Formula, Space group, Case, Theory, Remark, Result
RbNbF3, Pm-3m, on the lattice of RbVF3, PBEsol, "doubtful: the cells may be in different spin or electronic states, so their differences needn't come from the stated change", highest zone-center phonon frequency of the computed cell 600.4 cm⁻¹
zirconium silicon telluride (ZrSiTe), P4/nmm, -, HSE06+D3(BJ), doubtful: it relaxed to a cell whose proportions differ from the given one's by over 8%, highest zone-center phonon frequency of the computed cell 360.7 cm⁻¹
SiGe₇O₁₆, P1, -, PBEsol, -, highest zone-center phonon frequency of the computed cell 1068 cm⁻¹; ΔE_mix vs. C2/c SiO₂ and C2/c GeO₂ 3.696 meV per atom
AsPTe3, P2/m, -, r2SCAN+D3(BJ), -, highest zone-center phonon frequency of the computed cell 270.6 cm⁻¹
Zr₂CuPdAl₂, C2/m, -, EAM (force field), -, highest zone-center phonon frequency of the computed cell 387.1 cm⁻¹; ΔE_mix vs. Imma ZrCuAl and Imma ZrPdAl 0.504 meV per atom
La₂InGaO₆, R-3, -, LDA, -, highest zone-center phonon frequency of the computed cell 684.6 cm⁻¹
Cs₂KRbAu₄Se₄, Imm2, -, HSE06, -, highest zone-center phonon frequency of the computed cell 229.9 cm⁻¹; ΔE_mix vs. Amm2 CsRbAu₂Se₂ and Amm2 CsKAu₂Se₂ 0.478 meV per atom
AgTlSnCl3F3, P1, -, r2SCAN, -, highest zone-center phonon frequency of the computed cell 517.5 cm⁻¹; ΔE_mix vs. P312 AgTlSnF₆ and P312 AgTlSnCl₆ -24.74 meV per atom
LaCuAl2Ga, Fmm2, -, MACE-MPA-0 (machine-learned potential), -, highest zone-center phonon frequency of the computed cell 300.2 cm⁻¹; ΔE_mix vs. I4mm LaCuGa₃ and I4mm LaCuAl₃ -39.66 meV per atom
K₄Li₄SeSTe₂, I4mm, -, r2SCAN, -, highest zone-center phonon frequency of the computed cell 389.1 cm⁻¹; ΔE_mix vs. P4mm K₂Li₂SeTe and P4mm K₂Li₂STe -0.079 meV per atom
GePb₂SiC₃Sn, P1, -, PBEsol, -, highest zone-center phonon frequency of the computed cell 718.6 cm⁻¹; ΔE_mix vs. Cm GeSi₃C₃Sn and Cm GePb₃C₃Sn -7.456 meV per atom
Au₂Ag₈InSb, C2/m, -, r2SCAN, -, highest zone-center phonon frequency of the computed cell 153.3 cm⁻¹